crystal, space group, system, theory, remark, DOS within ~0.4 eV of EF [states/eV per atom]
CoNi₃Si₈, Pm3̄m, "neutral Va_Si, 24-atom host supercell", DFT (PBE), -, 0.281
TiPtS₄, P3̄m1, -, GFN1-xTB (tight binding), doubtful: it relaxed to a cell whose proportions differ from the given one's by over 8%, 0.565
HfZrTiN₃, P3m1, "neutral Va_Zr, 24-atom host supercell", revTPSS, -, 0.311
Hf₂Zr₂CN₂, R3m, -, DFT (PBEsol), -, 0.434